DFT results

Crystal; Symmetry; Case; Functional; Remark; Result
Nb3Mn8Ir; P3m1; neutral Nb-on-Mn antisite (site 1 of 4), 36-atom cell; DFT (r2SCAN); -; "mean outward shift of the defect site's first shell of neighbours 0.086 Å; largest shift of a host atom 0.096 Å"
CuHgF5; C2/m; Cd substituting for Cu, 1 in 4; r2SCAN+D3(BJ); -; substitution energy -0.6 eV
Ta2WMoS8; Imm2; P substituting for S (site 3 of 4), 1 in 16; rVV10; -; substitution energy 2.1 eV
CmO2; Fm-3m; point defect N_O, 1 in 16; DFT (PBEsol); -; "lattice constant a 5.355 Å; mean distance from the doped site to its 4 nearest neighbours 2.317 Å; change in volume per atom -0.153 %"
CrCo3; -; (0001)-oriented film, about 8 Å thick, with Ir for the outermost Co; DFT (LDA); -; density of states within about 0.2 eV of the Fermi level 1.206 states/eV per atom
Ag9In5; P3m1; -; rVV10; doubtful; density of states within about 0.4 eV of the Fermi level 0.318 states/eV per atom
Mg4Ta3TiN8; R-3m; C substituting for N (next to 3 Mg, 2 Ta and 1 Ti), 1 in 16; DFT (r2SCAN); -; substitution energy 2.1 eV
HfZr5Fe8In2; C2/m; -; DFT (PBEsol); -; volume 15 Å³/atom
SnGeSb4Te8; C2/m; nanosheet, 2 layers; rev-vdW-DF2; -; electron affinity 4.4 eV
Mo2SSeTe2; Cm; nanosheet, 4 layers; rVV10; -; calculated band gap 0.5 eV
PtAg3(100) surface; I4/mmm; 8.1 Å film; DFT (PBEsol); -; surface energy 1.4 J/m2
Ra2ScPtO6; Fm-3m; point defect Cl_O, 1 in 24; DFT (PBEsol); -; substitution energy 1.5 eV